* N on Si's site with added H near the interface of nitrided SiO2 on Si(001), 2.6 Å into the Si from interface 1: HSE06 (remark: one site in one model; one charge is only metastable; the passivant doesn't stay bonded at the defect; includes a wider rearrangement of the stack; this method missed its lab check) ε(+2/+1) − E_VBM, Si -0.06 eV
* an O vacancy with added 2 H near the interface of Si4O5N2 on Si(001), 0.3 Å into the amorphous Si4O5N2 from interface 1: r2SCAN (remark: one site in one model; one charge is only metastable; its depth differs with its charge; the same calculation in HSE06 missed its lab check) ε(+1/0) − E_VBM, Si -1.10 eV
* a Si vacancy near the interface of HfO2/SiO2 on Si(110), 4.4 Å into the Si from interface 4, the lower (110) face of Si against SiO2, at a site bonded to 4 Si: TASK (remark: one site in one model; the same calculation in HSE06 missed its lab check) ε(-1/-2) − E_VBM, Si 0.85 eV
* V_N–Cl complex near the Si(001)/Si3N4 interface, 0.1 Å into the Si from interface 1: TASK (remark: one site in one model; one charge is only metastable; the same calculation in HSE06 missed its lab check) ε(+2/+1) − E_VBM, Si -0.03 eV